Simulation summary

B3LYP-D4/C-PCM with no outer waters gives aqueous [Zr(H3SiO4)(OH)(H2O)6]²⁺ (dodecahedral, singlet, ligand bound by 1 O, protonated at O ×3; ligand, in any protonation state: silicate) a Zr–O(ligand) bond length of 2.005 angstrom, a Zr–O distance to the hydroxido ligand of 1.994 angstrom, a minimum Zr–O(H2O) bond distance of 2.298 angstrom and a greatest zirconium–oxygen bond length to an aqua ligand of 2.371 angstrom.